According to PBEsol on r²SCAN geometries, cobalt on the titanium sublattice at the γus configuration for (110) slip by 1/2[1-10] in TiN [Fm-3m] (remark: not checked against measurements) has a segregation energy at the site closest to the fault plane (negative = bound) of -0.759 eV.
According to harmonic transition-state theory on RPBE//rev-vdW-DF2, the reaction AlH(N(CH3)2)* → Al(N(CH3)2)* + H* on Al-terminated RuAl(100) has a log10 k_fwd (s⁻¹) at 200 °C of 3.4, a log10 k_fwd (s⁻¹) at 300 °C of 5.1, a log10 k_fwd (s⁻¹) at 400 °C of 6.4 and a log₁₀(k_−1/s⁻¹), reverse step, per site with θ = 1 for each reacting adsorbate, T = 300 °C of 8.9.
According to HSE06 on r²SCAN geometries, an O atom (neighbours In at 2.17 Å (which has 5 O), In at 2.20 Å (5 O), In at 2.31 Å (7 O), In at 2.33 Å (6 O); 3.06 Å from the defect) at an O vacancy (charge +1; the missing O was bonded to 3 In and 1 Ga; nearest metals In at 2.1 Å, In at 2.2 Å, In at 2.5 Å, Ga at 3.2 Å and Ga at 3.2 Å) in amorphous In-Ga oxide (In:Ga = 1:1) (remark: not checked against measurements; a learned potential made the glass; this form is never the stable one in HSE06) has an A_iso(¹⁷O) of -52.0 MHz, a smallest-magnitude principal component of the oxygen-17 hyperfine interaction of -44.7 MHz, an intermediate-magnitude ¹⁷O A-tensor principal component of -45.5 MHz and a largest-magnitude principal value of the ¹⁷O hyperfine tensor of -65.7 MHz.
According to transition-state theory on rev-vdW-DF2//r²SCAN+rVV10, the reaction Hf(NO3)4 → HfN4O12* (with its ring open) at a full inhibitor layer of (dimethylamino)trimethylsilane (bound by SiMe3(NMe2) → SiC5H14N* + ½ H2; 1.9 per nm²), less one molecule per cell, on bare Ru(0001) (1.57 nm² cell, gas at 10 Pa) (remark: not checked against measurements; an upper limit; other bonds change too; with estimated vibrations) has a log10 of the net turnover frequency in s⁻¹ at 150 °C, neglecting competing reactions of 4.1, a log10 of the net turnover frequency in s⁻¹ at 250 °C, neglecting competing reactions of 4.0 and a log10 of the net turnover frequency in s⁻¹ at 350 °C, neglecting competing reactions of 4.0.
At the PBEsol on r²SCAN geometries level, 1/6[11-2](111) slip in ZnTe [F-43m] (glide-set plane neighbouring an intrinsic fault, as for twin growth) (remark: not checked against measurements) shows an unstable stacking-fault energy with the perfect crystal as zero, atoms relaxed only normal to the slip plane of 671 mJ/m² and a γ at the end point of the slip curve, zero at the perfect crystal, atoms relaxed only perpendicular to the slip plane of 22.9 mJ/m².
According to harmonic transition-state theory on rev-vdW-DF2, the reaction Sc(C2H5)Br2* + H* → ScBr2* + C2H6* on the Al/Sc-terminated Al3Sc(111) surface (remark: this method missed its lab check on barriers; the saddle is only one stage's, and another may be higher; DFT didn't follow the whole path) has a base-10 logarithm of the per-site forward rate constant in s⁻¹ at 200 °C and unit coverages of 5.5, a base-10 logarithm of the per-site forward rate constant in s⁻¹ at 300 °C and unit coverages of 6.9, a base-10 logarithm of the per-site forward rate constant in s⁻¹ at 400 °C and unit coverages of 7.8 and a log₁₀(k_−1/s⁻¹), reverse step, per site with θ = 1 for each reacting adsorbate, T = 300 °C of 7.2.
At the DFT-HSE06 level, interstitial Co (Co_i) in ferroelectric orthorhombic ZrO2 (remark: a lower state may be missing; this method missed its lab check on levels) shows a luminescence band width at 300 K for capture of a hole by the defect with charge +1 of 0.67 eV.
At the HSE06 ΔSCF on r²SCAN+rVV10 geometries level, a Si atom (in C4H13N2Si; bonded to H and 2 N, and to O of the surface) of the adsorbed product of the step O-H* + SiH(NMe2)3 → O-SiH(NMe2)2* + HNMe2 on hydroxylated alpha-phase Al2O3 (0001) with 15.3 × 10¹⁴ bridging OH groups per cm² (surface coverage 0.73 nm⁻²) (remark: its lab check passed, but had no case like this; the product may have lower forms) shows a binding energy Eb of the silicon 2p3/2 level with respect to the vacuum level of the surface without adsorbates (calibrated to one measured line) of 105.79 eV.
At the DFT-r2SCAN level, a Ga atom (with a share of the trapped electrons; neighbours O at 1.85, 2.01 and 2.08 Å; nearest metal Zn at 2.57 Å; 1.59 Å from the defect) at an O vacancy holding one H (charge -1; as H on metal; the missing O was bonded to 1 In, 1 Ga and 1 Zn; nearest metals Zn at 1.5 Å, Ga at 1.6 Å, In at 2.4 Å, Ga at 3.1 Å and Zn at 3.3 Å) in a-InGaZnO (In:Ga:Zn = 1:3:2) (remark: not checked against measurements; a learned potential made the glass; the structure isn't a minimum in HSE06; metals trap two of the electrons, and in HSE06 such forms are almost never as stable as charge +1; without the cell's charged background, about 0.2 eV higher per unit of positive charge; with the core hole its sign may differ) shows an initial-state ΔBE(Ga 1s) vs. the Ga mean in the defect-free film of 0.06 eV and a defect-induced initial-state shift in the Ga 1s binding energy of the same atom of -0.13 eV.
According to DFT-r2SCAN, the O-site F dopant in amorphous InGaZnO (In/Ga/Zn = 3/1/1) (threefold O site in the pristine host with Zn at 1.91 Å and In at 2.02 and 2.03 Å, EF = EC, ½F2 and ½O2 as references) (remark: a learned potential made the glass; not checked against measurements; one site in one model; the ion has left its site, so it's more like an interstitial near a neutral vacancy; in a larger cell the conduction band may take its electrons; includes a lasting rearrangement of the glass) has a defect formation energy E^f[X^q] for q = -1 of 1.25 eV.
At the PW6B95-D3(BJ)//ωB97X-D3(BJ) level, the gas-phase conversion of Al(CH3)3 to Al(SiH3)(CH3)2 via silylation by Si2H6 with release of SiH3CH3 (remark: not checked against measurements) shows an activation enthalpy at 298 K relative to the separated reactants on the singlet surface of 111.7 kJ mol⁻¹.
According to r²SCAN+rVV10, C2H4 adsorbed on 4H-SiC(0001), with one OH on each top Si atom (coverage 1.02 per nm², intact) (remark: an idealized termination) has a surface preparation energy (distortion to the adsorption geometry) of 0.02 eV, a ΔE_def of the adsorbate of 0.00 eV, an interaction energy between the distorted adsorbate and distorted surface of -0.24 eV, a dispersion component of the adsorption energy from the nonlocal correlation functional of -0.13 eV, a ΔZPE_ads of 0.03 eV and a harmonic wavenumber of the highest-frequency adsorbate mode of 3220 1/cm.
According to DFT-r2SCAN, a substrate-free layer, 3.1 nm thick, parallel to the (111) plane of Cu [Fm-3m] (slab of 15 atomic layers, ordered N adlayer (9 atoms/nm²) on the top surface) (remark: the adsorbed layer is unstable against desorbing as molecules) has a relaxed interlayer spacing d_1,2 (layers numbered from the top) of 2.110 angstrom, a relaxed interlayer spacing d_2,3 (layers numbered from the top) of 2.058 angstrom and a relaxed interlayer spacing d_3,4 (layers numbered from the top) of 2.068 angstrom.
According to scalar-relativistic CCSD(T), an isolated neutral Kr–Pt atom pair (state: lowest found, energy reference: free atoms) (remark: not checked against measurements; lacks spin-orbit coupling, which matters here) has an energy relative to the separated atoms at R = 1.1 Å of 144.3 eV, an energy relative to the separated atoms at R = 1.2 Å of 91.14 eV, an energy relative to the separated atoms at R = 1.3 Å of 57.93 eV, an energy relative to the separated atoms at R = 1.4 Å of 36.76 eV, an energy relative to the separated atoms at R = 1.5 Å of 23.09 eV and an energy relative to the separated atoms at R = 1.6 Å of 14.23 eV.
According to HSE06 on r²SCAN+rVV10 geometries, polar orthorhombic (Pca21) Hf0.5Zr0.5O2 with La on 6.25% of the cation sites and compensating vacancies on 1.56% of the O sites ((001) film, +2% biaxial strain, one Hf15Zr15La2O63 SQS, lowest-barrier unconstrained switching path found, 32 f.u.) has a calculated band gap (at the transition state) of 4.98 eV.
At the RPBE level, C15 ZrMo2 (remark: not checked against measurements) shows a total EPC strength λ of 0.282, a transport electron-phonon coupling constant λtr of 0.290 and an ωln (log-averaged phonon frequency) of 18.2 meV.
At the LAK on r²SCAN geometries level, a Zn atom (bonded to 5 O; 3.73 Å from the defect) at an O vacancy holding one H (charge -1; as H on metal; the missing O was bonded to 2 Ga and 1 Zn; nearest metals Ga at 1.8 Å, Zn at 1.9 Å, Ga at 2.7 Å, Ga at 3.1 Å and Ga at 3.4 Å) in amorphous In-Ga-Zn oxide (In:Ga:Zn = 1:1:4) (remark: such values missed their lab check; a learned potential made the glass; it may ionize in a larger cell; metals trap two of the electrons, and in HSE06 such forms are almost never as stable as charge +1) shows a nuclear quadrupole coupling constant C_Q of ⁶⁷Zn of 14.6 MHz.
According to harmonic transition-state theory on optB88-vdW//rev-vdW-DF2, the dissociation of adsorbed MoHOCl2 into adsorbed MoOCl2 and H on Mo(110) (remark: the same calculation in rev-vdW-DF2 missed its lab check on barriers; only an estimate, as no saddle converged) has a log₁₀(k_−1/s⁻¹), reverse step, per site with θ = 1 for each reacting adsorbate, T = 300 °C of 10.8.
At the PBE0-D3(BJ)//ωB97X-D3(BJ) level, the gas-phase dissociative ionization e⁻ + WOCl4(OMe2) → WCl4(OMe2) + O⁺ + 2 e⁻ (remark: not checked against measurements) shows a thermodynamic threshold energy at 0 K of 19.64 eV.
According to PBE0-D3(BJ), the gas-phase reaction TeH(OtBu) → Te + tBuOH (remark: not checked against measurements; spin-orbit coupling is treated only roughly) has a ΔrH(298 K) of 45.3 kJ mol⁻¹ and a ΔrS(298 K, 1 bar) of 121 J/(mol K).
At the r²SCAN on r²SCAN+rVV10 geometries level, one Ar atom in amorphous SiOₓ with x = 1.75 (modelled as Si40O70) (at one cell's lowest site, centred 3.2 Å from the nearest atom of the undisturbed glass, closest contact Ar to O 3.25 Å) (remark: not checked against measurements; the glass is a bond-switching model) shows a solution energy E_sol (gas-phase reference, negative = bound) of -0.09 eV.
According to ωB97M-V/SMD//B3LYP-D4, the aqueous oxidation of the Si-Si bond of Si(OH)3-SiH3 (a cluster model of silicon) by H2O2 with HCl (3 further explicit waters, etchant at 1 mol/L, its parts already together, multistep oxidation) (remark: this method missed its lab check) has a reactant complex (RC) electronic energy relative to infinitely separated reactants of -46.6 kJ mol⁻¹, an electronic energy change from the separated reactants to the first transition state (forming the Si-O bond) of 6.3 kJ mol⁻¹, a ΔE_elec of the first intermediate (adduct) vs. separated reactants of 2.4 kJ mol⁻¹, a relative electronic energy of TS2 (H transfer, separated reactants as zero) of 3.2 kJ mol⁻¹, an electronic energy of the addition intermediate Int2 relative to the separated-reactant asymptote of -5.6 kJ mol⁻¹ and an electronic energy of the third transition state relative to the separated reactants (Si-O forms, Si-Si breaks, O-O breaks and H transfer) of 34.5 kJ/mol.
According to DFT-r2SCAN, Co on Zn's site in wurtzite ZnO [P63mc] (in its lowest form at each charge) (remark: not checked against measurements) has a V_rel (q = +1, EF = VBM) of 1.2 Å³, a relaxation volume in charge state +1 with the Fermi level at the conduction band minimum of 2.9 Å³, a slope of defect formation energy vs. (001) biaxial tensile strain, charge state +1, Fermi level at VBM of -25 meV/%, a lowest slope of formation energy vs. tensile strain among defect orientations, uniaxial stress along [100], charge +1, Fermi level at the valence band maximum of -10 meV/% and a maximum strain derivative of the defect formation energy over orientations, uniaxial tension along [100], charge state +1, Fermi level at the VBM of 0 meV/%.
At the ωB97M-V//ωB97X-D3(BJ) level, the gas-phase dissociation InCl2(OCH2CF3)⁺ → InCl2 + OCH2CF3⁺ (rearranged) (remark: not checked against measurements) shows a reaction energy for dissociation at 0 K of 1.06 eV.
According to ωB97M-V/SMD//B3LYP-D4 with no outer waters, the aqueous conversion of [Cr(H2O)6]²⁺ (octahedral, quintet) to [Cr(H2O)4]²⁺ (square planar, quintet) (balanced by liquid water) (remark: not checked against measurements) has a change in standard Gibbs free energy at 25 °C of 20.8 kJ mol⁻¹.
According to optB86b-vdW on r²SCAN geometries, vacancy-mediated migration of W in HfN [Fm-3m] (Hf sublattice, paired with V_Hf, rich limits at the elemental references or the onset of spontaneous vacancy formation, other compounds not considered) (remark: the same calculation in r2SCAN missed its lab check; diffusion in real samples may be far faster) has an activation energy for diffusion including vacancy formation in the hafnium-rich limit of 5.80 eV and an activation energy for diffusion including vacancy formation in the nitrogen-rich limit of 4.14 eV.
According to scalar-relativistic ωB97M-V, an isolated neutral Zr–Re atom pair (state: lowest found, energy reference: free atoms) (remark: not checked against measurements) has an energy relative to the separated atoms at R = 0.8 Å of 613.4 eV, an energy relative to the separated atoms at R = 0.9 Å of 366.2 eV and an energy relative to the separated atoms at R = 1 Å of 219.6 eV.
At the r²SCAN-D4//ωB97X-D3(BJ) level, gaseous Ir(OH)2⁻ (triplet, anion of: dihydroxoiridium) (remark: the singlet is spin-contaminated, so the true gap is probably about twice this) shows a singlet–triplet splitting ΔEST (singlet minus triplet, no ZPE) of 0.23 eV.
According to ωB97X-D3(BJ), gaseous tBu-dad⁺ (doublet, cation of: 1,4-di-tert-butyl-1,4-diazabutadiene) (remark: the ion is at best metastable) has a least positive Hirshfeld spin population of any nitrogen atom of -0.02, a maximum Hirshfeld spin population on a single N atom of 0.68, a lowest integrated Hirshfeld spin density on a single CH group of 0.08 and a maximum Hirshfeld α − β electron population of any one CH group of 0.09.
According to r²SCAN + T-matrix and Boltzmann transport, a Sb substitutional on Ga (Sb_Ga) in ZnInGaO4 [R3m] (ordered host, defect charge +2, defect density 1E20/cm³, carrier scattering of phonons omitted, direction-averaged) (remark: this method missed its lab check on dopants that give free carriers; the real, disordered material conducts heat much less well) has a κL (300 K, defect mass perturbation only) of 23.8 W/mK.
According to r²SCAN-D4//PBE0-D3(BJ), the gas-phase reaction Ga(OMe) → GaH + HCHO (remark: not checked against measurements) has a ΔrH(298 K) of 230.2 kJ mol⁻¹.
At the r²SCAN+rVV10 level, (Be, Zr)-codoped w-AlN with Be on 12.5% and Zr on 12.5% of cation sites (zero pressure, one Al36Be6Zr6N48 SQS, single-domain state) (remark: not checked against measurements; linear only in small strains) shows a piezoelectric modulus e31 of -0.85 C/m², a piezoelectric modulus e15 of -0.22 C/m² and an e31,f of -1.21 C/m².